DFT results

An O atom (neighbours Zn at 2.00 Å (which has 4 O), In at 2.10 Å (5 O), Ga at 2.16 Å (5 O), In at 2.19 Å (5 O); 2.13 Å from the defect) at an O vacancy holding one H (charge +1; as H on metal; the missing O was bonded to 1 In, 2 Ga and 1 Zn; nearest metals Ga at 1.8 Å, Zn at 2.1 Å, In at 2.3 Å, Ga at 2.3 Å and Ga at 3.4 Å) in InGaZnO4 in the amorphous phase was studied in LAK ΔSCF on r2SCAN geometries (remark: not checked against measurements; a learned potential made the glass; without the cell's charged background, about 0.2 eV higher per unit of positive charge), where its core-level O 1s binding-energy shift (relative to its element's mean in the defect-free film) equals 0.53 eV.